{"formula": "C", "sg": "Fd-3m", "case": "Pt on C's site, charge -1, spin 3/2, about Td symmetry, nucleus: C with 4 C at 1.52 to 1.55 Å, 3.94 Å from the atom with the most spin, mean of 12 alike", "xc": "HSE", "smallest-magnitude principal value of the ¹³C hyperfine tensor [MHz]": 12.3, "intermediate-magnitude principal value of the ¹³C hyperfine tensor [MHz]": 12.3, "principal ¹³C hyperfine coupling constant of largest magnitude [MHz]": 15.8, "part of the ¹³C hyperfine constant a_iso due to core-electron spin polarization [MHz]": -0.89}
{"formula": "3C-silicon carbide", "sg": "F-43m", "case": "Au-for-Si substitution (Au_{Si}), 3C polytype, charge +1, spin 1, about C1 symmetry, nucleus: C with 3 Si at 1.86 to 1.90 Å and 1 Au at 2.10 Å, 3.46 Å from the atom with the most spin", "xc": "HSE", "remark": "the ground state is unsure", "smallest-magnitude principal value of the ¹³C hyperfine tensor [MHz]": 1.82, "intermediate-magnitude principal value of the ¹³C hyperfine tensor [MHz]": -2.40, "principal ¹³C hyperfine coupling constant of largest magnitude [MHz]": 38.5, "part of the ¹³C hyperfine constant a_iso due to core-electron spin polarization [MHz]": -16.5}
{"formula": "baddeleyite-type hafnia", "case": "W-C pair (W_{Hf}–C_{O}), charge +1, spin 1/2, on the O site with 4 Hf at a mean 2.20 Å, about C1 symmetry, nucleus: C with 1 W at 1.91 Å and 3 Hf at 2.33 to 2.44 Å, part of the defect and with the most spin", "xc": "HSE", "remark": "this charge is never the stable one", "smallest-magnitude principal value of the ¹³C hyperfine tensor [MHz]": -12.9, "intermediate-magnitude principal value of the ¹³C hyperfine tensor [MHz]": -22.0, "principal ¹³C hyperfine coupling constant of largest magnitude [MHz]": 150, "part of the ¹³C hyperfine constant a_iso due to core-electron spin polarization [MHz]": -70.6}